DFT results

When TaPtSe₄ (space group #10) is calculated with PBE+D3(BJ), the average of the 6 shortest interatomic distances from the Ta site is 2.593 Å.
We ran r²SCAN+D3(BJ) on WTaS₂Se₂ (space group #6) and found that its average of the 6 shortest interatomic distances from the Ta site is 2.512 Å.
When GaTaTe₄ (space group #10) is calculated with PBE+D3(BJ), the average of the 6 shortest interatomic distances from the Ta site is 2.779 Å.